DFT results

PBEsol ΔSCF on r²SCAN+rVV10 geometries predicts that a surface Al atom (bonded to F and 3 O; 1.6 Å below the adsorbate-free surface's top heavy atom) beside intact adsorbed H2O on Al2O3 (amorphous, 7.2 surface F per nm²) (coverage 0.90 per nm²) (remark: its lab check passed, but had no case like this; one small patch, and a learned potential made the glass; the surface is metastable, as it has a lower form; a bond of the surface opens) has an Al 2p3/2 BE shift from the substrate signal of -0.10 eV. PBEsol ΔSCF on r²SCAN+rVV10 geometries gives a surface Al atom (bonded to 6 Ni and Al, and to N of the adsorbate; 0.3 Å above the adsorbate-free surface's top heavy atom; one of 2 alike) beside intact adsorbed Sn(NMe2)4 on bare NiAl(110) (coverage 1.08 per nm²) (remark: its lab check passed, but had no case like this; partly dissociated, with a bond stretched by over 18%) an Al 2p3/2 BE shift from the substrate signal of 0.21 eV. PBEsol ΔSCF on r²SCAN+rVV10 geometries predicts that a surface Al atom (bonded to 3 N, and to C of the adsorbate; 0.1 Å above the adsorbate-free surface's top heavy atom; one of 2 alike) beside reacted InMe3 (split into CH3In (on N) and 2 × CH3 (on Al)) on bare AlN(10-10) (coverage 1.08 per nm²) (remark: its lab check passed, but had no case like this; other products may be lower) has an Al 2p3/2 BE shift from the substrate signal of 0.01 eV. PBEsol ΔSCF on r²SCAN+rVV10 geometries predicts that a surface Al atom (bonded to 6 Ru and 3 Al, and to C and Co of the adsorbate; 0.1 Å below the adsorbate-free surface's top heavy atom) beside intact adsorbed dicobalt hexacarbonyl tert-butylacetylene on clean RuAl(110) surface (coverage 1.00 per nm²) (remark: its lab check passed, but had no case like this; at best metastable, as a reacted form is lower) has an Al 2p3/2 BE shift from the substrate signal of 0.40 eV.